Simulation summary

harmonic transition-state theory on rev-vdW-DF2 predicts that the reaction NiCp2* → Ni(cyclo[CCHCHCHCH])(Cp)* + H* on Ni(111) (remark: this method missed its lab check on barriers) has a log10 of the forward rate constant in s⁻¹ (200 °C) of 5.7, a log10 of the forward rate constant in s⁻¹ (300 °C) of 7.0, a log10 of the forward rate constant in s⁻¹ (400 °C) of 7.9, a log10 of the backward rate constant in s⁻¹ (300 °C, per site at unit coverages) of -9.0 and a log10 of the reaction probability per collision from the gas (300 °C) of 0.0.

r²SCAN+rVV10 predicts that polar orthorhombic ZrO2 (space group Pca2_1) with 3.12% of the cations replaced by Al and 1.56% of the anions replaced by F (stress-free, one quasi-random Zr31AlO63F cell) has an effective coordination number of Al of 6.0, a mean bond length of Al of 1.946 Å, an effective coordination number of Zr of 6.7, a mean bond length of Zr of 2.142 Å, an effective coordination number of O of 3.4 and a mean bond length of O of 2.134 Å.

r²SCAN+rVV10 predicts that the reaction Si-H* + SiH2I2 → Si-SiH2I* + HI on Si(100)-(2×1):H with one H per dimer atom (1.18 nm² cell) (remark: other bonds change too) has a length of the new Si-Si bond in the product of 2.34 Å.

RPBE//r²SCAN+rVV10 predicts that the etch step *AlF + HF(g) → *AlF-F + H (on 1 N) (HF splitting its H-F bond) on AlN(0001), with three F for every four top Al atoms (at a site with one N that starts bonded to Al at 1.91, Al at 1.91, Al at 1.91 and Al at 1.91 Å, 1.00 nm² cell) (remark: not checked against measurements; the polar slab has an unscreened field) has an adsorption energy before reaction (negative if bound) of -0.84 eV and a reaction energy (from the separated reactants to the product) of -0.28 eV.

PBE0-D3(BJ) predicts that the gas-phase reaction [V(NH2)4]2 → 2 V(NH2)4 (remark: not checked against measurements; a ground state's spin is unsure) has a dissociation enthalpy at 298 K of 73.6 kJ/mol and a reaction entropy at 298 K and 1 bar of 201 J/(mol K).

B3LYP-D4/C-PCM gives the intermediate in the aqueous cleavage of the Si-O bond of Si(OH)3-OSO2OH (a cluster model of SiO2 in sulfuric acid) by OH⁻ (3 further explicit waters, etchant at 1 mol/L, associative path; at this point: adduct) a Si-O distance (bond to the leaving group) of 1.821 Å.

ωB97X-D3(BJ) predicts that gaseous AlMe (name: methylaluminium) has a Al-C distance of 1.986 Å.

PW6B95-D3(BJ)//ωB97X-D3(BJ) predicts that the product complex of the gas-phase reaction Al(CH3CH(CH3)O)(CH3)2 + Si(OH)(OSiH3)3 → Al(CH3)2(OH) + Si(OSiH3)3(OCH(CH3)2) (singlet; second reactant: a molecular model of a lone silanol; surface modeled: silica) (remark: not checked against measurements) has an enthalpy at 298 K relative to the separated reactants of -114.0 kJ/mol.

CCSD(T)//ωB97X-D3(BJ) gives cleavage of the LaI(OH)–I bond in gas-phase LaI2(OH) (remark: not checked against measurements) a bond dissociation energy at 0 K of 3.89 eV.

HSE06 gives W substituting for Ga in zinc blende gallium phosphide (with the pure elements as reservoirs) (remark: a hybrid suits this metal reservoir poorly; not checked against measurements) a formation energy with Fermi level in mid gap of 3.23 eV, a most stable charge with Fermi level in mid gap of 0.00 e, a formation energy with Fermi level at valence band top (charge +1) of 2.20 eV, a formation energy with Fermi level at valence band top (charge 0) of 3.23 eV and a formation energy with Fermi level at valence band top (charge -1) of 4.75 eV.

HSE06 ΔSCF on r²SCAN+rVV10 geometries gives an F atom (bonded to Ge; one of 4 alike) of gaseous germanium tetrafluoride (GeF4) (isolated molecule) a core-level F 1s binding energy (from the vacuum level, calibrated to one measured line) of 693.86 eV and a core-level F 1s binding-energy shift (relative to F bonded to H in gaseous HF) of -0.45 eV.

PBE0-D3(BJ)//ωB97X-D3(BJ) predicts that gaseous SiBr3I (name: tribromoiodosilane) (remark: not checked against measurements) has a vertical electron affinity of 0.47 eV, an adiabatic electron affinity of 1.54 eV and an anion vertical detachment energy of 2.86 eV.

HSE06+rVV10 on r²SCAN+rVV10 geometries gives one Mo atom on free-standing monolayer 1H-MoS2 with O in place of both S atoms of one column (remark: not checked against measurements; a trap on the path costs more to leave; assumes that the spin changes freely) a barrier to pass through the sheet from where it lands of 2.12 eV.

transition-state theory on rev-vdW-DF2//r²SCAN+rVV10 gives the reaction O-H* + Hf(OtBu)4 → O-Hf(OtBu)3* + tBuOH (Hf(OtBu)4 = tetrakis(tert-butoxo)hafnium) at a full inhibitor layer of trimethoxy(propyl)silane (bound by Si(nPr)(OMe)3 + H* → SiC5H13O2* + CH4O; 2.5 per nm²), less one molecule per cell, on amorphous HfO2 with 6.7 OH per nm² (1.19 nm² cell, gas at 10 Pa) (remark: not checked against measurements; from a constrained structure, not a true saddle; one patch of a glass that a learned potential made; the top may be a constrained point on the way into the layer; with estimated vibrations) a log10 of the reverse rate constant in s⁻¹ (250 °C) of 9.1 and a log10 of the reaction probability per collision (250 °C) of -15.2.

ωB97M-V//ωB97X-D3(BJ) predicts that GeFI2⁺ → F⁺ + GeI2 in the gas phase (remark: not checked against measurements) has a dissociation energy at 0 K of 12.75 eV.

harmonic transition-state theory on RPBE//rev-vdW-DF2 predicts that the reaction C2H6* → C2H5* + H* on Ru(10-11) has a log10 of the backward rate constant in s⁻¹ (300 °C, per site at unit coverages) of 5.6 and a log10 of the reaction probability per collision from the gas (300 °C) of -10.0.